First-principles data

tetragonal Pd₂ZrSi₂ (palladium zirconium silicide) (I4/mmm, No. 139) was studied in hybrid DFT (HSE06), where its N(E) within ~0.4 eV of E_F equals 0.379 states/eV per atom, its Voigt–Reuss–Hill shear modulus equals 62.83 GPa, its Young's modulus (Voigt–Reuss–Hill average) equals 168.3 GPa, its Hill-averaged Poisson ratio equals 0.339, its polycrystalline longitudinal elastic wave velocity v_l equals 5.823 km s⁻¹ and its transverse sound velocity v_t of the polycrystalline aggregate equals 2.872 km s⁻¹. Within r2SCAN-L, Cd_Al in cubic Laves phase LaAl₂ (1 out of 32) is found to have a N(E) within ~0.4 eV of E_F of 0.552 states/eV per atom. Within DFT (r2SCAN), Pd_Ni in tetragonal NiCo₂S₄ (nickel cobalt sulfide) (I4₁/amd, No. 141) (1 out of 4) is found to have a N(E) within ~0.4 eV of E_F of 0.539 states/eV per atom. Within DFT (r2SCAN), Li_Pd (site 2 of 2) in orthorhombic Ti₃Pd₄Ag intermetallic (Pmma, No. 51) (1 out of 16) is found to have a N(E) within ~0.4 eV of E_F of 0.705 states/eV per atom, a spin polarisation of the electronic states near the Fermi level of 17.04 %, a net magnetic moment of the simulation cell (spin only) of 7.024 Bohr magnetons and a maximum local spin moment of 0.839 Bohr magnetons. Within DFT (r2SCAN), neutral V_Ga in tetragonal BaGa intermetallic (I4/mmm, No. 139) (64-atom supercell) (remark: doubtful: the cells may differ in a second way, such as a distortion that only some of them made, so their differences needn't come from the stated change) is found to have a N(E) within ~0.4 eV of E_F of 0.642 states/eV per atom. Si_Ge (site 3 of 3) in orthorhombic Ca₂NbPt₃Ge₄ (calcium niobium platinum germanide) (C222, No. 21) (1 out of 12) was studied in hybrid DFT (HSE06), where its N(E) within ~0.4 eV of E_F equals 0.334 states/eV per atom. Within DFT (PBEsol), Au_Ti in Ti₂ZnN MAX phase (1 out of 16) is found to have a N(E) within ~0.4 eV of E_F of 0.536 states/eV per atom. cubic Pt₃In₈Ga intermetallic (Pm-3m, No. 221) was studied in hybrid DFT (HSE06), where its N(E) within ~0.4 eV of E_F equals 0.285 states/eV per atom.